Simulation summary

optPBE-vdW run on Fe2P2O7 (#12) finished: magnetization M = 0.73 μ_B/atom
PBEsol run on Cr2Pt6B (Fm-3m), (111) surface, 4.6 Å film finished: magnetization M = 0.68 μ_B/atom
HSE06 run on NaVF4 (#14), (001) slab, 11.0 Å film finished: magnetization M = 0.33 μ_B/atom
r2SCAN run on RuTlF6 (#166), (11-20) slab, 15.5 Å film finished: magnetization M = 0.38 μ_B/atom